Q: What does HSE06-D3(BJ)//r2SCAN+rVV10 with a ωB97M-V cluster correction give for the etch step (*N)2(*NH)SiH + HF(g) + H2O(g) → (*N)2(*NH)SiF + H2(g) + H2O(g) (HF replacing H, with H2O as the proton's relay) on NH2/NH-terminated β-Si3N4(0001) (6.0 NH2/nm², 6.0 NH/nm²) (in-plane cell area of 1.50 nm²) (remark: not checked against measurements)?
A: The total adsorption energy of the two co-adsorbed reactants (negative for exothermic adsorption) is -1.32 eV.

Q: What does HSE06-D3(BJ)//r2SCAN+rVV10 give for the etch step (*Ge)2Ge(OH)2 + H2O(g) + NH3(g) → (*Ge)Ge(OH)3 + *GeH + NH3(g) (H2O breaking the Ge-Ge back bond, with NH3 as the proton's relay; once the site has reacted with 1 H2O) on hydrogen-passivated Ge(100)-2×1 surface with one hydrogen atom on each dimer atom (in-plane cell area of 1.28 nm²) (remark: not checked against measurements)?
A: The total adsorption energy of the two co-adsorbed reactants (negative for exothermic adsorption) is -1.01 eV, the energy of the separated products relative to the separated reactants is 0.37 eV, the E(adsorbed products) − E(separated reactants) is -0.15 eV and the desorption energy E_des of the volatile product is 0.52 eV.

Task: estimate the rev-vdW-DF2//r2SCAN+rVV10 result for the etch step (*O)SiF3 + HF(g) + NH3(g) → *OH + NH3(g) + SiF4(g) (HF breaking the last Si-O back bond, with NH3 as the proton's relay; once the site has reacted with 1 HF) on amorphous SiO2 with a surface OH concentration of 4.1 × 10¹⁴ cm⁻² (starting geometry around one Si atom: Si-F bonds of 1.56, 1.57 and 1.57 Å, Si-O bond of 1.59 Å, in a cell of 1.45 nm²) (remark: not checked against measurements; a proton is already shared or passed in the adsorbed state; one patch of a glass that a learned potential made; one site of one small amorphous model; the surface is metastable, as it has a lower form).
Answer: total adsorption energy of both molecules before reaction, negative if bound -1.64 eV

Q: What does HSE06-D3(BJ)//r2SCAN+rVV10 with a CCSD(T) cluster correction give for the etch step (*Ge)2(*GeH)Si(OH) + HF(g) + HF(g) → (*Ge)2(*GeH)SiF + HF(g) + H2O(g) (HF replacing OH, with a second HF as the proton's relay) on Si0.5Ge0.5(100) fully covered by OH–Si–Ge–H dimers, with the adsorbates on alternating sides of the row (Si site, starting coordination 1 O (1.66 Å) + 3 Ge (2.39, 2.39, 2.46 Å), rupture of the 1.66 Å bond, lateral cell area 1.22 nm²) (remark: not checked against measurements; one random arrangement of the alloy)?
A: The total adsorption energy of the two co-adsorbed reactants (negative for exothermic adsorption) is -1.23 eV.